ωB97X-D3(BJ) run on transition state of the gas-phase ligand exchange Pt(acac)2 + AlH(CH3)2 → PtH(acac) + Al(acac)(CH3)2, singlet path; acac: acetylacetonate finished: breaking platinum–oxygen bond distance = 2.01 Å, Mayer bond order (MBO) of the Pt–O bond being broken = 0.75, breaking aluminum–hydrogen bond distance = 1.65 Å, Mayer bond order (MBO) of the Al–H bond being broken = 0.75, length of the forming Pt–H bond = 2.08 Å, Mayer bond order of the incipient Pt···H bond = 0.20
HISS run on one added water molecule (whole or as two hydroxyls) in amorphous InGaZnO4, at a site beside a void where it rests at charge 0 as two hydroxyls, with O bonded to Zn at 2.09 Å, In at 2.16 Å, In at 2.56 Å, and O bonded to In at 2.16 Å, In at 2.18 Å (remark: a learned potential made the glass; not checked against measurements, and a related check on crystals missed; one site in one model) finished: energy difference ΔE (two hydroxyls minus intact molecule) = -0.06 eV
r2SCAN+rVV10 run on F-terminated wurtzite ZnO(10-10) with 11.9 F/nm², reaction Zn(SCH3)* + F* → Zn vacancy + ZnF(SCH3)(g) at a top Zn atom (originally bonded to 4 F and 1 O), 1.34 nm² surface cell (remark: not checked against measurements; the surface is metastable, as it has a lower form) finished: ΔE_des of the etch product = 3.14 eV
rev-vdW-DF2 on r2SCAN+rVV10 geometries run on vitreous Ta2O5, one He atom (remark: not checked against measurements; a learned potential made the glass; in some cells the barrier is only a lower bound for its path) finished: permeation energy barrier ΔE_perm (top of the easiest pathway through the glass, with the free gas as zero), median value for 5 cells = 0.90 eV, migration barrier from the lowest-energy site to the highest saddle point on the most favorable path through the glass, median across 5 simulation cells = 0.91 eV
PBE0-D3(BJ)//ωB97X-D3(BJ) run on gas-phase protolysis Rh(Me-amd)(CO)2 + HI → RhI(CO)2 + HMe-amd, HMe-amd: N,N'-dimethylacetamidine, Me-amd: N,N'-dimethylacetamidinate (remark: the same calculation in ωB97M-V missed its lab check on transition metals' reaction enthalpies) finished: ΔH_rxn at 298 K = 11.7 kJ mol⁻¹
PBE0-D3(BJ)//ωB97X-D3(BJ) run on Rh(CH2CHCH2)(CO)2 + SiH2Cl2 → Rh(CH2CHCH2)(SiH2Cl)Cl(CO)2 (gas phase, oxidative addition) (remark: the same calculation in ωB97M-V missed its lab check on activation energies) finished: enthalpy of the singlet transition state relative to the separated reactants at 298 K = 63.5 kJ mol⁻¹
r2SCAN+rVV10 run on 3-layer MoSe2 with AbA BcB CaC stacking, stacking written from the bottom layer up, anion sites capitalized (remark: not checked against measurements) finished: Eb per interface = 21.55 meV Å⁻²
ωB97M-V//ωB97X-D3(BJ) run on gaseous MoMeF3, name: trifluoro(methyl)molybdenum finished: Mo-centred 4d character of the orbital holding the additional electron in the structurally relaxed anion = 73 %, F-centred 2p character of the orbital holding the additional electron in the structurally relaxed anion = 16 %, C-centred 2p character of the orbital holding the additional electron in the structurally relaxed anion = 5 %, fraction of the relaxed anion's excess-electron orbital outside the occupied free-atom shells = 5 %, root-mean-square orbital radius r_rms of the excess electron (relaxed anion) = 1.4 Å
rev-vdW-DF2 run on C2H6 adsorbate on W(110) finished: adsorption zero-point energy difference, adsorbed minus free state = -0.01 eV, net Bader charge of the adsorbate = -0.04 e, ΔΦ upon adsorption (1 adsorbate per 1.14 nm²) = -0.34 eV, maximum harmonic vibrational wavenumber of the adsorbate = 3016 cm^-1
r2SCAN+rVV10//rev-vdW-DF2 run on surface-bound Al(C2H5)Br2 on aluminum-terminated Al3Ta(110) (remark: the same calculation in rev-vdW-DF2 missed its lab check) finished: adsorption energy E_ads (negative = bound) = -2.28 eV, E_f (vs. Al(s), HBr(g), CH4(g), H2(g)) = -2.95 eV
ωB97X-D3(BJ) run on gaseous Si(NMe2)2(OH)⁻, singlet, anion of: bis(dimethylamido)(hydroxo)silicon finished: zero-point energy correction = 4.839 eV
scalar-relativistic MP2 run on isolated neutral H–Ta diatomic system, lowest potential curve found, separated-atom asymptote set to zero (remark: not checked against measurements; lacks spin-orbit coupling, which matters here) finished: interaction energy at a separation of 0.45 Å = 172.7 eV, interaction energy at a separation of 0.5 Å = 127.3 eV, interaction energy at a separation of 0.6 Å = 71.24 eV, interaction energy at a separation of 0.7 Å = 41.21 eV, interaction energy at a separation of 0.8 Å = 24.26 eV, interaction energy at a separation of 0.9 Å = 14.18 eV